According to HSE06, the Ge_Si-Ge_Si complex in α-quartz silicon(IV) oxide (charge -1, spin 1/2, about C1 symmetry, nucleus: O with 1 Si at 1.60 Å and 1 Ge at 1.75 Å, 3.31 Å from the atom with the most spin) (remark: this charge is never the stable one) has a spin-up minus spin-down p occupation in the atom's PAW sphere of 0.007 electrons.